First-principles data

Crystal, Symmetry, expt., Method, Result
beta-aluminum telluride, P21/c, Al2Te3 (phase not stated): band gap 2.5 eV, r2SCAN+rVV10, theoretical E_gap 2.1 eV
CaSiN2 (calcium silicon nitride), P21/c, -, r2SCAN meta-GGA, electron effective mass m* 1.10 m0
nickel palladium selenide NiPd5Se, P4/mmm, -, r2SCAN meta-GGA, largest sphere-integrated spin magnetisation 1.40 μ_B
ZnV3O(PO4)3, P21, -, HSE06 hybrid DFT, theoretical E_gap 2.3 eV